Crystal & Theory & Remark & Reaction energy for separately adsorbed reactants and products [eV] \\
\hline
the reaction BOH* → OH* + B* on Mo(111) & r²SCAN+rVV10//rev-vdW-DF2 & not checked against measurements & -0.14 \\
reaction Ru(CH3CH)Cp(CO)2* → RuCp(CO)2* + CH3CH* on Ru(0001) & rev-vdW-DF2 & this method puts whole depositions too far uphill & -0.91 \\